Simulation summary

monoclinic HfO2 (P21/c), Os on Hf's site, in its lowest form at each charge by r2SCAN meta-GGA (remark: the supercell may bias an open shell's anisotropy; not checked against measurements) => algebraically smallest eigenvalue of Pij, the elastic dipole tensor, in the 0 charge state (positive if the crystal expands) -8.3 eV, middle principal value of the elastic dipole tensor Pij at q = 0 (positive = expands the crystal) -0.3 eV, maximum eigenvalue of the elastic dipole tensor Pij for q = 0 (positive = expansive) 2.9 eV
β-trisilicon tetranitride, Pd_Si defect, in its lowest form at each charge by HSE06 hybrid DFT (remark: the supercell may bias an open shell's anisotropy; not checked against measurements) => lowest principal value of the force dipole tensor at defect charge q = -2, Fermi level at the top of the valence band (positive when it dilates the crystal) 14.0 eV, middle of the three eigenvalues of the elastic dipole P, charge state q = -2, Fermi level pinned at the VBM, P > 0 for expansion 22.5 eV, maximum eigenvalue of the elastic dipole tensor Pij for q = -2 and EF = E_VBM (positive = expansive) 29.5 eV
3C-SiC (F-43m), interstitial H next to interstitial H, in its lowest form at each charge by HSE06 hybrid DFT (remark: the pair may not be bound; not checked against measurements) => lowest principal value of the force dipole tensor at defect charge q = +2, Fermi level at the top of the valence band (positive when it dilates the crystal) -1.6 eV, middle of the three eigenvalues of the elastic dipole P, charge state q = +2, Fermi level pinned at the VBM, P > 0 for expansion 10.0 eV, maximum eigenvalue of the elastic dipole tensor Pij for q = +2 and EF = E_VBM (positive = expansive) 10.8 eV
hexagonal gallium mononitride, Si_Ga–V_Ga pair, in the lowest form on its migration path by r2SCAN meta-GGA (remark: a rival form or path lies close; not checked against measurements) => lowest principal value of the force dipole tensor at defect charge q = -2, Fermi level at the top of the valence band (positive when it dilates the crystal) -5.6 eV, middle of the three eigenvalues of the elastic dipole P, charge state q = -2, Fermi level pinned at the VBM, P > 0 for expansion -5.3 eV, maximum eigenvalue of the elastic dipole tensor Pij for q = -2 and EF = E_VBM (positive = expansive) 0.8 eV
diamond cubic elemental silicon, V_Si–Clᵢ pair, in its lowest form at each charge by r2SCAN meta-GGA => lowest principal value of the force dipole tensor at defect charge q = +2, Fermi level at the top of the valence band (positive when it dilates the crystal) 4.6 eV, middle of the three eigenvalues of the elastic dipole P, charge state q = +2, Fermi level pinned at the VBM, P > 0 for expansion 7.6 eV, maximum eigenvalue of the elastic dipole tensor Pij for q = +2 and EF = E_VBM (positive = expansive) 8.3 eV
wurtzite aluminium nitride, C_N–V_Al pair, in its lowest form at each charge by DD-r²SCAN (remark: not checked against measurements) => lowest principal value of the force dipole tensor at defect charge q = -2, Fermi level at the top of the valence band (positive when it dilates the crystal) -12.5 eV, middle of the three eigenvalues of the elastic dipole P, charge state q = -2, Fermi level pinned at the VBM, P > 0 for expansion 21.9 eV, maximum eigenvalue of the elastic dipole tensor Pij for q = -2 and EF = E_VBM (positive = expansive) 21.9 eV